DFT results

DFT-r2SCAN gives GaCuY$_{2}$ (space group No. 123) an yttrium 4d density of states at the Fermi energy per eV per yttrium atom of 0.95, a copper 3d density of states at the Fermi energy per eV per copper atom of 0.14, a gallium 4s density of states at the Fermi energy per eV per gallium atom of 0.019 and a gallium 4p density of states at the Fermi energy per eV per gallium atom of 0.41. DFT-r2SCAN gives MgCrB14 (space group Imma) a chromium 3d density of states at the Fermi energy per eV per chromium atom of 0.77 and a boron 2p density of states at the Fermi energy per eV per boron atom of 0.056. DFT-r2SCAN gives Ga$_{3}$CuSc$_{4}$ (space group No. 166) a scandium 3d density of states at the Fermi energy per eV per scandium atom of 1.02, a copper 3d density of states at the Fermi energy per eV per copper atom of 0.27, a gallium 4s density of states at the Fermi energy per eV per gallium atom of 0.019 and a gallium 4p density of states at the Fermi energy per eV per gallium atom of 0.26. DFT-r2SCAN predicts that Pd$_{4}$SrAs$_{6}$ (space group No. 15) has a strontium 4d density of states at the Fermi energy per eV per strontium atom of 0.005, a palladium 4d density of states at the Fermi energy per eV per palladium atom of 0.013, an arsenic 4s density of states at the Fermi energy per eV per arsenic atom of 0.004 and an arsenic 4p density of states at the Fermi energy per eV per arsenic atom of 0.033. DFT-r2SCAN gives TaFe2Ru (space group P4mm) a tantalum 5d density of states at the Fermi energy per eV per tantalum atom of 0.17, an iron 3d density of states at the Fermi energy per eV per iron atom of 0.15 and a ruthenium 4d density of states at the Fermi energy per eV per ruthenium atom of 0.28. DFT-r2SCAN predicts that Cu$_{4}$MgSc$_{3}$ (space group No. 166) has a scandium 3d density of states at the Fermi energy per eV per scandium atom of 0.81 and a copper 3d density of states at the Fermi energy per eV per copper atom of 0.093. r²SCAN+rVV10 predicts that BiLa$_{2}$S (space group No. 166) has a lanthanum 5d density of states at the Fermi energy per eV per lanthanum atom of 0.72, a lanthanum 4f density of states at the Fermi energy per eV per lanthanum atom of 0.14, a bismuth 6s density of states at the Fermi energy per eV per bismuth atom of 0.002, a bismuth 6p density of states at the Fermi energy per eV per bismuth atom of 0.15 and a sulfur 3p density of states at the Fermi energy per eV per sulfur atom of 0.051. r²SCAN+rVV10 predicts that VNi$_{2}$TeSe$_{2}$ (space group No. 11) has a nickel 3d density of states at the Fermi energy per eV per nickel atom of 0.64, a vanadium 3d density of states at the Fermi energy per eV per vanadium atom of 0.40, a tellurium 5s density of states at the Fermi energy per eV per tellurium atom of 0.009, a tellurium 5p density of states at the Fermi energy per eV per tellurium atom of 0.44 and a selenium 4p density of states at the Fermi energy per eV per selenium atom of 0.30. DFT-r2SCAN predicts that Ta2RuPt (space group P4/mmm) has a tantalum 5d density of states at the Fermi energy per eV per tantalum atom of 0.87, a ruthenium 4d density of states at the Fermi energy per eV per ruthenium atom of 0.54 and a platinum 5d density of states at the Fermi energy per eV per platinum atom of 0.23. DFT-r2SCAN gives GaCuTi$_{4}$C$_{2}$ (space group No. 187) a titanium 3d density of states at the Fermi energy per eV per titanium atom of 0.75, a copper 3d density of states at the Fermi energy per eV per copper atom of 0.15, a gallium 4s density of states at the Fermi energy per eV per gallium atom of 0.025, a gallium 4p density of states at the Fermi energy per eV per gallium atom of 0.17 and a carbon 2p density of states at the Fermi energy per eV per carbon atom of 0.065. DFT-r2SCAN predicts that AuBi$_{6}$O$_{12}$ (space group No. 148) has a bismuth 6s density of states at the Fermi energy per eV per bismuth atom of 0.24, a bismuth 6p density of states at the Fermi energy per eV per bismuth atom of 0.071, a gold 5d density of states at the Fermi energy per eV per gold atom of 0.49 and an oxygen 2p density of states at the Fermi energy per eV per oxygen atom of 0.53. DFT-r2SCAN predicts that Ca2Al2Ge3 (space group C2/m) has a calcium 3d density of states at the Fermi energy per eV per calcium atom of 0.20, an aluminum 3p density of states at the Fermi energy per eV per aluminum atom of 0.078, a germanium 4s density of states at the Fermi energy per eV per germanium atom of 0.012 and a germanium 4p density of states at the Fermi energy per eV per germanium atom of 0.50.